First-principles data

formula	space group	system	functional	remark	result
Zn$_{2}$Sn$_{3}$Ta$_{2}$O$_{13}$(103) surface	P$\bar{1}$	-	r2SCAN	-	surface energy 1.04 J/m2
Ta$_{2}$NbRe$_{2}$(112) surface	I4/mmm	-	r2SCAN	-	surface energy 3.46 J/m2
CuGaSnS$_{4}$	I$\bar{4}$	$\mathrm{P_{S}}$ center	the study of a defect (r²SCAN, against HSE06's band edges)	-	dopant's formation energy in mid-gap 1.24 eV
Zn$_{2}$Ga$_{2}$S$_{5}$	C2	-	HSE06	-	theoretical least direct gap 3.37 eV
LuGaO$_{3}$	R$\bar{3}$	-	r2SCAN	-	bulk modulus 192 GPa
Cs$_{2}$NaSiSe	P$\bar{4}$2m	-	r²SCAN+rVV10	-	theoretical band gap 1.70 eV
SbP4	P2/m	-	r²SCAN+rVV10	-	density 3.69 g/cm³; energy above competing phases 59 meV/atom; cohesive energy 3.34 eV/atom; states at Fermi level 0.15 per eV per atom
BaGa$_{2}$ZrO$_{6}$(001) surface	P$\bar{1}$	-	the study of adsorption in HSE06+D4 (starting from r²SCAN's structures)	-	adsorption energy of F by HSE06+D4 2.25 eV
ordered Mg$_{0.8}$Cd$_{0.2}$Te(001) surface	I$\bar{4}$m2	against: water	band alignment (HSE06, as a correction to r²SCAN+rVV10)	-	margin for making hydrogen at pH 7 by HSE06 1.09 eV; margin for making oxygen at pH 7 by HSE06 0.69 eV; limiting margin for splitting neutral water by HSE06 at the most stable face 0.69 eV
Ti$_{3}$Os$_{5}$Ge$_{2}$(11$\bar{2}$0) surface	R$\bar{3}$m	-	r2SCAN	-	work function 4.70 eV
CsSr$_{3}$Ni$_{8}$Ge$_{2}$As$_{6}$	P4/mmm	-	r2SCAN	-	density 6.25 g/cm³; energy above competing phases 34 meV/atom; cohesive energy 4.02 eV/atom; states at Fermi level 0.61 per eV per atom
ordered InSb$_{0.25}$As$_{0.25}$P$_{0.5}$	I$\bar{4}$2m	-	r²SCAN+rVV10	-	net magnetic moment 0.00 μB/atom
Ta2TeSe3	P63/mmc	-	r2SCAN	-	largest atomic moment 0.29 μB; magnetisation 0.00 T; size of the spin polarisation at Fermi level 0.00 %; lead of parallel spins over the best other order -10 meV per magnetic atom
Sr7Ag24BeF48	P1	-	r2SCAN	the magnetic order is undecided	net magnetic moment 0.07 μB/atom
Ta$_{2}$Pt	P4/nmm	-	r2SCAN	-	formation energy -0.47 eV/atom
RbNbTe$_{2}$	P6$_{3}$/mmc	-	r²SCAN+rVV10	-	volume 29.1 Å³/atom